DFT results

Calculations on the metal atom (of those within 4 Å) whose 1s level changes most at an O vacancy (charge +2) in amorphous oxide with a metal composition of In:Ga:Zn = 1:1:2 with LAK ΔSCF on r2SCAN geometries (remark: not checked against measurements; a learned potential made the glass; some sites aren't minima in HSE06; most sites include a lasting rearrangement of the glass) yield a Ga 2p binding energy shift scatter (1σ, 4 sites where the selected atom is Ga) of 0.35 eV. Calculations on the reaction ring-C6* → chain-C6* on Al/Rh-terminated RhAl(110) (chain-C6: a chain of bare carbon atoms, ring-C6: a ring of bare carbon atoms) with RPBE//rev-vdW-DF2 yield an intrinsic activation energy of the surface step, from the adsorbed reactant of 0.43 eV. Calculations on the magnesium adatom on graphene (before reaction with the surface) with DFT (PBEsol) (remark: the same calculation in r2SCAN+rVV10 missed its lab check) yield an energy released on adsorbing a free atom from vacuum (positive if exothermic) of 0.06 eV. Calculations on the reaction Al(acac)(CH3)2* → Al(CH3)2* + acac* on Al-terminated θ-CuAl2(001) (acac: acetylacetonate) with r2SCAN+rVV10//rev-vdW-DF2 (remark: this method puts whole depositions too far uphill; the surface itself rearranges) yield a reaction energy relative to isolated adsorbed species, without coadsorbate interactions of 0.44 eV. Calculations on Ga1 Y1 Zn1 (space group P6_3/mmc) (r2SCAN-relaxed structure) with r2SCAN + spin-orbit coupling + Boltzmann transport with a constant mean free path (remark: the same calculation in r2SCAN missed its lab check) yield an apparent Hall density at T = 295 K based on the magnitude of the average R_H of 17.9 ×10²² cm⁻³ and a μ_Hall/ℓ (T = 295 K, MFP ℓ in nm) of 0.174 cm²/Vs. Calculations on CoCp(CO)2 adsorbed on bare Ge(100), with buckled dimers (p(2×2)) (coverage 0.78 per nm², intact) with r2SCAN+rVV10 yield a deformation energy of the substrate of 0.24 eV, a deformation energy of the adsorbate of 0.21 eV, an interaction term of the adsorption energy, with adsorbate and surface in their deformed geometries of -1.76 eV and an adsorption energy contribution from nonlocal vdW correlation of -0.54 eV. With DD-PBE0 on HSE06 geometries, we obtain for Al on Hf's site next to a vacancy of O in HfZrO4 (space group Pc) (polar orthorhombic phase, Hf and Zr in alternate (001) planes, charge 0, spin 1/2, on the O site with 2 Hf and 2 Zr at a mean 2.19 Å, about C1 symmetry) a sum of Al atomic spin populations of 0.00 electrons, a sum of Hf atomic spin populations of 0.28 electrons, a sum of O atomic spin populations of 0.31 electrons and a sum of Zr atomic spin populations of 0.41 electrons. With transition-state theory on ωB97M-V//PBE0-D3(BJ) with Lindemann falloff, we obtain for the gas-phase reaction Ru(Me-amd)2(CO)2 → RuH(Me-amd)(CO)2 + CH3NC(CH3)NCH2 (Me-amd: N,N'-dimethylacetamidinate) (remark: this method missed its lab check on main-group rates; the saddle lies below the separated products; a bond opens before this saddle, over an unknown barrier) an upper-limit log10 k (k in s⁻¹) at 300 °C with 100 Pa of N2 as bath gas of 0.9. Calculations on the reaction Ru(PhEt)(Et-chd) → Ru(PhEt)* + Et-chd (Ru(PhEt)(Et-chd) = (1-ethyl-1,4-cyclohexadiene)(ethylbenzene)ruthenium) at a full inhibitor layer of butanal (bound by butanal → C4H8O*; 0.9 per nm²) on amorphous Si3N4 surface with 4.3 NH2 nm⁻² and 4.3 NH nm⁻² (10 Pa gas pressure, 1.16 nm² cell) with transition-state theory on optB88-vdW//r2SCAN+rVV10 (remark: not checked against measurements; from a constrained structure, not a true saddle; its edge-sharing tetrahedra may be unusually reactive; one patch of a glass that a learned potential made; the slab has a lower form; with estimated vibrations) yield a log10 of the site-normalized net reaction rate in s⁻¹ at 150 °C, with competing channels neglected of -14.4, a log10 of the site-normalized net reaction rate in s⁻¹ at 250 °C, with competing channels neglected of -10.6 and a log10 of the site-normalized net reaction rate in s⁻¹ at 350 °C, with competing channels neglected of -8.1. Calculations on CH3C(CH2)OH adsorbed on the Co (0001) facet with detailed balance with unit sticking on rev-vdW-DF2 (remark: this method missed its lab check on binding energies) yield a desorption rate constant at 200 °C, log10(k/s⁻¹) of 5.7, a desorption rate constant at 300 °C, log10(k/s⁻¹) of 7.8 and a desorption rate constant at 400 °C, log10(k/s⁻¹) of 9.3. With rev-vdW-DF2//r2SCAN+rVV10, we obtain for EtSH adsorbed on α-cristobalite SiO2(101) with 4.9 F per nm² (molecularly adsorbed at 0.61 per nm²) (remark: not checked against measurements) an energy of adsorption, negative when adsorption is favorable of -0.32 eV. With B2GP-PLYP-D3(BJ)//ωB97X-D3(BJ), we obtain for the gas-phase dissociation Zr(NEtMe)3 → Zr(NEtMe)2 + NEtMe (remark: not checked against measurements; a ground state's spin is unsure) a bond dissociation energy at 0 K of 3.96 eV.